Calculated properties

LiFeP (P4/nmm, No. 129) by r2SCAN meta-GGA → density 3.71 g/cm³, energy above competing phases -38 meV/atom, cohesive energy 3.81 eV/atom, states at Fermi level 0.11 per eV per atom
Ce3CoGe3 (Imm2, No. 44) by PBEsol+DMFT at 600 K with a fixed double counting and no 4f levels on trivalent Ce, paramagnetic → paramagnet's gap by DMFT 0.0 eV, instantaneous local moment by DMFT 1.47 μB, mass enhancement by DMFT 1.20, lasting local moment by DMFT 0.30 μB, electronic heat capacity coefficient γ by DMFT, per formula unit 15.0 mJ/(mol K²)
pyrite-type CoPS, (100) facet, without spin polarization by r²SCAN+rVV10 → surface energy 1.6 J/m²
inverse Heusler Fe2CoSi, (210) facet by r2SCAN meta-GGA → surface energy 2.5 J/m²
KGeH2 (P1, No. 1) by HSE06 hybrid DFT → theoretical band gap 2.6 eV
InP by r²SCAN+rVV10 → shear modulus 33.9 GPa, Young's modulus 87.7 GPa [lab value: shear modulus = 36.5 GPa (zincblende, isotropic polycrystal average), Young's modulus = 93.8 GPa (zincblende, isotropic polycrystal average)]
CaFe2O4-type CaV2O4 by PBEsol+DMFT at 600 K, paramagnetic → largest instantaneous local moment along one axis by DMFT 2.14 μB, paramagnet's largest lasting local moment along one axis by DMFT 1.94 μB, gap of the paramagnet by DMFT 0.8 eV [lab value: optical gap = 0.07 eV (calcium ferrite type, polycrystal, optical conductivity)]
Ti2Cu3 (I4/mmm, No. 139) by r2SCAN meta-GGA (remark: the magnetic order is undecided) → net magnetic moment 0.0 μB per atom
Al4CO4 (Cmc21) by diffusion Monte Carlo on cohesion (with LDA's fixed nodes) → cohesive energy by diffusion Monte Carlo 6.16 eV per atom
Zr2CuGeSi3 (Cmcm, No. 63), O in an interstitial position by r2SCAN meta-GGA → change of the cell's net moment with one O atom added 0.00 μB
CuPt-ordered GaAlAs2 (R3m) by r2SCAN meta-GGA → formation energy -0.5 eV per atom
Ni2O(SO4) (C2/m) by r²SCAN+U → largest atomic moment 1.69 μB, magnetisation 0.00 T, lead of parallel spins over the best other order -1 meV per magnetic atom
Ti6CN2 (P4_2/mnm, No. 136) by PBEsol+DMFT at 600 K with a fixed double counting → magnetic ions' share of the states at the poorer edge of the gap by DMFT, taken as 0 if there is no gap or a wide band sets it 0.00 %
Ti2Ni3Zn (P-3m1) by r2SCAN meta-GGA → shear modulus 56 GPa, Young's modulus 152 GPa
Ti2C (Fd-3m) by r2SCAN meta-GGA → density 4.47 g/cm³, energy above competing phases 5 meV/atom, cohesive energy 6.41 eV/atom, states at Fermi level 0.38 per eV per atom
Th3NiSi2 (Pnma) by r2SCAN meta-GGA (remark: the magnetic order is undecided) → net magnetic moment 0.1 μB per atom
Ti2NbTl (Cmcm, No. 63), (001) facet by r2SCAN meta-GGA → work function 4.3 eV
rock-salt LiCl by the RPA on formation and cohesion (on r²SCAN's orbitals) → cohesive energy by the RPA 3.39 eV per atom, formation energy by the RPA -2.095 eV per atom [lab value: cohesive energy = 162.6 kcal/mol (298 K), formation enthalpy = -408.6 kJ/mol (298 K)]
Fe2O(PO4) (C2/c) by PBEsol+DMFT at 600 K, paramagnetic (remark: probably too wide) → gap of the paramagnet by DMFT 4.1 eV
VSi2O6 (C2/c, No. 15) by r²SCAN+U (remark: the magnetic order is undecided) → net magnetic moment 0.1 μB per atom
Na2La2PtO6 (C2, No. 5) by r2SCAN meta-GGA → density 6.88 g/cm³, energy above competing phases 2 meV/atom, cohesive energy 5.38 eV/atom
pyrite-type SiN2, (100) facet by r²SCAN+rVV10 → surface energy 2.8 J/m²
ordered AgI1.5Cl0.5 (P-1, No. 2) by r²SCAN+rVV10 → bulk modulus 22 GPa
Fe2Co2Ge (R-3m, No. 166) by r2SCAN meta-GGA (remark: not an altermagnet) → spin polarisation of a current along its best direction 0.00 %, largest altermagnetic splitting 0.00 eV, mean altermagnetic splitting 0.000 eV
CaIn (Pm-3m, No. 221) by the RPA on formation and cohesion (on r²SCAN's orbitals) (remark: from fcc In) → formation energy by the RPA -0.441 eV per atom
Sc2CuSi2 (P4/mbm) by r2SCAN meta-GGA → volume 17 Å³ per atom
V8Co (I4/mmm, No. 139), (310) facet by r2SCAN meta-GGA → surface energy 2.8 J/m²
SrV4O8 (P21/c) by r²SCAN+U → formation energy -2.7 eV per atom
SrSi6N8 (Imm2, No. 44) by diffusion Monte Carlo on cohesion (with LDA's fixed nodes, against r²SCAN) → correction by diffusion Monte Carlo to the cohesive energy 0.04 eV per atom
ThFeSi3 (I4mm, No. 107) by r2SCAN meta-GGA → volume 17 Å³ per atom
LiNbO2 (P6_3/mmc, No. 194) by r2SCAN meta-GGA → formation energy -2.6 eV per atom
Heusler ThAu2In, (331) facet by r2SCAN meta-GGA (remark: perhaps lowered by a distortion) → surface energy 1.0 J/m²